- NiZnGe (Pnma): DFT (r2SCAN) net moment 0.00 μB/atom
- PtTeCl (Pnma): HSEsol net moment 0.00 μB/atom
- intermetallic La2CuAu2 (P4/mbm): DFT (PBE) net moment 0.00 μB/atom
- LiIO4 (P21212): DFT (r2SCAN) net moment 0.00 μB/atom
- Li2BaCdAs2 (P2/m): DFT (r2SCAN) net moment 0.00 μB/atom
- NdMnRh3B (neodymium manganese rhodium boride) (P6/mmm): DFT (r2SCAN) (remark: 4f moments left out) net moment 0.00 μB/atom
- LuNiH3 (lutetium nickel hydride) (Cmcm): DFT (r2SCAN) (remark: the magnetic order is undecided) net moment 0.15 μB/atom
- ordered Th3In0.5Al0.5 (Fm-3m): DFT (r2SCAN) net moment 0.00 μB/atom